First-principles data

When a (021)-oriented vanadium dioxide surface (Pbca, no. 61) (2 O termination above 2 V) is calculated with r2SCAN, the out-of-plane displacement of outer oxygen atoms (positive away from the slab centre) is 0.03 Å.
We ran r2SCAN on the (110) surface of sphene (calcium titanium silicate) (C2/c, no. 15) (O termination above CaSiO) and found that its out-of-plane displacement of outer oxygen atoms (positive away from the slab centre) is -0.35 Å.
We ran r2SCAN on the (01-12) surface of Hf2MnFe3 (R-3m) (ending in half a plane of MnFe over Hf) and found that its out-of-plane displacement of outer iron atoms (positive away from the slab centre) is -0.20 Å and its out-of-plane displacement of outer manganese atoms (positive away from the slab centre) is -0.01 Å.
We ran r2SCAN on a (001)-oriented Zr3Ge surface (P42/n, no. 86) (Zr termination above Zr and ZrGe) and found that its out-of-plane displacement of outer zirconium atoms (positive away from the slab centre) is -0.11 Å.